With HSE06, we obtain for a Si dangling bond (backed by three Si, a model of the Pb1 centre) with added S near the interface of Si4O5N2 on Si(001) (1.1 Å into the Si from interface 2) (remark: one site in one model; shallow levels aren't counted; a lower structure may be missing; the passivant also bonds to other atoms) a stable charge state q for E<sub>F</sub> = E<sub>V</sub> (Si) of 1 e and a stable defect charge at the n-type limit of the Si gap (E<sub>F</sub> = E<sub>CBM</sub>) of -1 e. Calculations on the reactant complex of the gas-phase protolysis SnCl4 + (CH3)3CNH2 → Sn((CH3)3CNH)Cl3 + HCl (singlet) with PW6B95-D3(BJ)//ωB97X-D3(BJ) (remark: not checked against measurements) yield an enthalpy relative to the separated reactants at 298 K of -63.1 kJ mol⁻¹. With HSE06 on r²SCAN geometries, we obtain for an O atom (bonded to 4 In; 3.16 Å from the defect) at interstitial H (charge -1; as H on metal; nearest metals In at 1.8 Å, In at 2.0 Å, In at 2.1 Å, Ga at 3.2 Å and In at 3.5 Å) in a-In-Ga-O (cation ratio In:Ga = 2:1) (remark: such values missed their lab check; a learned potential made the glass; usually not the lowest form at this charge) a C_Q (e²qQ/h) of ¹⁷O of 2.77 MHz. Calculations on interstitial H near the interface of ZrO<sub>2</sub>/SiO<sub>2</sub> on Si(001) (d = 0.3 Å into a-SiO<sub>2</sub> from the lower Si(001) interface (#4), bound to 1 O (q = +1) and to 1 Si (q = -1)) with HISS (remark: one site in one model; shallow levels aren't counted; its depth differs with its charge) yield a stable charge state q for E<sub>F</sub> = E<sub>V</sub> (Si) of 1 e and a stable defect charge at the n-type limit of the Si gap (E<sub>F</sub> = E<sub>CBM</sub>) of -1 e. Calculations on Ta substituting for Si (TaSi) in beta-Si<sub>3</sub>N<sub>4</sub> with HSE06 (remark: spin-orbit coupling matters here, and is left out; less sure for a partly filled d or f shell; a charge may not be stable; the carriers may be the host's own; the host's gap may be too narrow; this method missed its lab check) yield a charge-state transition level (3−/4−) referenced to the VBM of 5.62 eV and a charge-state transition level (3−/4−) under the CBM of 0.15 eV. With LDA, we obtain for P42/nmc-phase HfO<sub>2</sub> whose cation sites are 6.25% Lu and whose O sites are 1.56% vacant, the vacancies compensating the dopant (lattice-matched to the polar phase's (111) plane under -2% biaxial strain, own minimum-energy orientation, cation disorder from a single Hf<sub>30</sub>Lu<sub>2</sub>O<sub>63</sub> SQS) (remark: not checked against measurements; the tetragonal cell is distorted, and is tetragonal only on average) a mean optical dielectric constant of 5.13. With HSE06 ΔSCF on r²SCAN+rVV10 geometries, we obtain for a Br atom (in Br2Ti; bonded to Ti; accepting an H bond from O; one of 2 alike) of the adsorbed product of the step O-H* + O-TiBr3* → (O)2TiBr2* + HBr (earlier: TiBr4 binds at O-H and loses Br as HBr) on hydroxylated anatase TiO<sub>2</sub>(001) surface (4.7 terminal OH/nm²) (θ = 0.78 nm⁻²) (remark: not checked against measurements; the real surface's full reconstruction is left out; the product may have lower forms) a Br 3d5/2 XPS chemical shift referenced to the Br atom bonded to Ti in the free TiBr<sub>4</sub> molecule of -1.32 eV. With HSE06 + one-dimensional multiphonon theory, we obtain for Sn substituting for Hf adjacent to H at an interstitial site (Sn<sub>Hf</sub>–H<sub>i</sub>) in monoclinic HfO<sub>2</sub> (net spin moment: 1 μB for charge 0, 0 μB for charge -1, metastable defect configuration for charge 0) (remark: one charge is never the lowest (negative U); it has rearranged away from the named sites; one vibration describes it poorly; the host also self-traps holes; other routes probably dominate; depends on where the coupling is taken; such values missed their lab check badly, and real capture can be far faster) a hole-capture cross section of the -1 charge state at 300 K, direct multiphonon process of 4.9e-16 cm², a hole-capture cross section of the -1 charge state at 150 K, direct multiphonon process of 3.7e-16 cm², a hole-capture cross section of the -1 charge state at 450 K, direct multiphonon process of 9e-16 cm², a nonradiative hole capture coefficient at 300 K, direct multiphonon emission, for a centre initially in charge state -1 of 3.2e-09 cm³/s and an apparent activation energy E<sub>σ</sub> for hole capture at charge -1, from the cross-section near 300 K of 0.03 eV.